Calculated properties

Task: estimate the r2SCAN+rVV10 result for a shorted Hf₀.₅Zr₀.₅O₂-based FeCAP (Pca21 phase, (001) orientation) with CoSi₂(001) electrodes terminated by silicon (12 cation planes thick, ordered alloy, fluorite-type CoSi2 strained to fit the film, abrupt single-domain model, polarization counted from cubic fluorite, at the interface that the polarization points away from) (remark: not checked against measurements; the electrode is strained by up to 5.1%).
Answer: density of atomic contacts across the interface between film-side Hf and electrode-side Si 11.4 per nm², shortest Hf(film)–Si(electrode) distance 3.21 Å and average Hf–Si contact length (Hf in the film, Si in the electrode) 3.32 Å